First-principles data

When bis(tert-butylimido)bis(dimethylamido)molybdenum adsorbed on a full inhibitor layer of pyridine (bound by pyridine → C5H4N* + ½ H2; 4.5 per nm²), less one molecule per cell, on pristine TiN(100) (surface cell area 1.78 nm², p = 10 Pa) is calculated with transition-state theory on optB88-vdW//r2SCAN+rVV10 (remark: not checked against measurements; with estimated vibrations), the log10(equilibrium coverage) of the molecularly adsorbed species at 250 °C, as a fraction of sites and with reactions neglected is -7.3.

We ran transition-state theory on ωB97M-V//r2SCAN+rVV10 on Mo(CO)6 adsorbed on amorphous SiO2 with 4.1 OH per 100 Å² of surface (surface cell area 1.45 nm², p = 10 Pa) (remark: not checked against measurements; one patch of a glass that a learned potential made; the slab has a lower form) and found that its log10(equilibrium coverage) of the molecularly adsorbed species at 250 °C, as a fraction of sites and with reactions neglected is -7.0.

We ran transition-state theory on optB88-vdW//r2SCAN+rVV10 on tricarbonyl(trimethylenemethane)ruthenium adsorbed on a full inhibitor layer of benzotriazole (bound by benzotriazole → C6H4N3* + ½ H2; 4.7 per nm²), less one molecule per cell, on clean (111) surface of copper (surface cell area 1.48 nm², p = 10 Pa) (remark: not checked against measurements; with estimated vibrations) and found that its log10(equilibrium coverage) of the molecularly adsorbed species at 250 °C, as a fraction of sites and with reactions neglected is -7.4.

When (cyclopentadienyl)tris(dimethylamido)hafnium adsorbed on a full inhibitor layer of acetic acid (bound by AcOH → C2H3O2* + ½ H2; 7.4 per nm²) on clean (110) surface of tungsten (surface cell area 1.48 nm², p = 10 Pa) is calculated with transition-state theory on optB88-vdW//r2SCAN+rVV10 (remark: not checked against measurements; with estimated vibrations), the log10(equilibrium coverage) of the molecularly adsorbed species at 250 °C, as a fraction of sites and with reactions neglected is -8.6.